Calculated properties

At the PBEsol level, the (10-11) surface of Rh4Cu in R-3m (4.6 Å film) shows a mean density of states in a window of roughly ±0.2 eV centred on EF of 1.601 states/eV per atom.
According to HSE06, Ag2Ga2O3S in C2 has a calculated VBM–CBM gap of 1.72 eV.
According to vdW-DF3-opt1, a (100) slab of In3Zr (approximately 11 Å thick) has a mean density of states in a window of roughly ±0.2 eV centred on EF of 0.751 states/eV per atom.
At the v2-sregTM level, Sb substituting for Ti in 1T-TiTe2 in P-3m1 (1 in 9) shows a mean density of states in a window of roughly ±0.4 eV centred on EF of 0.467 states/eV per atom.